Simulation summary

Crystal	Symmetry	Method	Result
TaPtSe$_{5}$	Cmcm	r2SCAN+rVV10	density of states at the Fermi energy including spin-orbit interaction 0.20 per eV per atom
ThOs$_{2}$B$_{2}$	Fddd	DFT-r2SCAN	density of states at the Fermi energy including spin-orbit interaction 0.28 per eV per atom
Ca2PtZn5	Cmcm	DFT-r2SCAN	density of states at the Fermi energy including spin-orbit interaction 0.44 per eV per atom; cohesive energy per atom with spin-orbit coupling (SOC) 2.51 eV per atom
Pt$_{2}$RhSi	Fmmm	DFT-r2SCAN	density of states at the Fermi energy including spin-orbit interaction 0.71 per eV per atom; cohesive energy per atom with spin-orbit coupling (SOC) 5.58 eV per atom
NbVRhPt	Pmmm	DFT-r2SCAN	density of states at the Fermi energy including spin-orbit interaction 0.63 per eV per atom; cohesive energy per atom with spin-orbit coupling (SOC) 5.92 eV per atom
Rb$_{3}$Pu$_{2}$HfS$_{6}$	C2/m	r2SCAN+rVV10	density of states at the Fermi energy including spin-orbit interaction 0.50 per eV per atom
Ba$_{2}$CuHfS$_{5}$	Cmc2$_{1}$	r2SCAN+rVV10	density of states at the Fermi energy including spin-orbit interaction 0.36 per eV per atom
BaAu$_{6}$Al$_{2}$Sn$_{2}$	P$\bar{1}$	DFT-r2SCAN	density of states at the Fermi energy including spin-orbit interaction 0.33 per eV per atom